Compound  Space group  Case  Method  Remark  Result  measured
Cd2HfTiO6  R3  +3% uniaxial strain along [0001]  HSE06  -  unit-cell parameter a 5.342 Å; unit-cell edge length c 15.42 Å; D_calc 7.152 g/cc; ⟨dNN⟩ 2.018 Å; smallest first-neighbour distance of hafnium 2.019 Å; longest Hf bond length in the first coordination shell 2.139 Å  -
Ti2Fe3Al  P4/mmm  +3% uniaxial strain along [001], other dimensions held  PBEsol  -  density of states within about 0.2 eV of the Fermi energy 0.992 states/eV per atom; total energy per atom referenced to zero strain 10.88 meV/atom; longitudinal stress in uniaxial tension (+) or compression (−) 9.983 GPa  -
BaCaAl4O8  Pm  -  HSE06  -  onset of the high-absorption region (α ≥ 10/μm) 6.926 eV; R(589 nm) 7.256 %; optical constant n at 589 nm 1.737; 589 nm extinction coefficient 0.000; optical constant n at 193 nm 2.020; 193 nm extinction coefficient 0.048  -
CaHgPH  R-3m  -  MACE-MPA-0+D3(BJ) (machine-learned potential)  -  shear modulus (VRH average) 34.67 GPa; VRH-averaged elastic modulus E 85.10 GPa; C11 105.9 GPa; C12 45.54 GPa; C13 21.77 GPa; C33 86.25 GPa  -
Pb3As2O8  C2/m  -  rev-vdW-DF2  doubtful: it relaxed to a cell whose proportions differ from the given one's by over 8%  formation energy per atom -1.43 eV/atom  Pb3As2O8 (phase not stated): formation enthalpy = -1780.2 kJ/mol (single crystal, 298.15 K)
IrSeSO8  Cm  -  MACE-MPA-0+D3(BJ) (machine-learned potential)  -  shear modulus (VRH average) 5.90 GPa; VRH-averaged elastic modulus E 15.27 GPa; Poisson's ratio (Voigt–Reuss–Hill average) 0.293  -
MnIr2Zn  Fm-3m  -  MS-PBEl  not the ground state  density of states within about 0.2 eV of the Fermi energy 0.648 states/eV per atom; mean Fermi velocity ⟨vF⟩ 2.998 10⁵ m/s; spin polarization near EF 87.64 %; highest spin moment of any atom 3.064 μ_B  -
Ca5Pb4Al  P4/mmm  at 1 GPa  HSE06  -  calculated Eg 0.00 eV  -
LuHf2NbO8  I-4m2  -  HSE06  -  formation energy per atom -3.16 eV/atom  -
InAl4BAs6  P3m1  -  HSE06  -  calculated minimum direct band gap 0.251 eV  -
YSe  Fm-3m  on the lattice of YS  PET-OMat-S (machine-learned potential)  -  bulk modulus B 132 GPa  unstrained YSe (Fm-3m): bulk modulus = 82 GPa
Zn3PbHg2S6  P1  -  PBEsol  -  bulk modulus B 62 GPa  -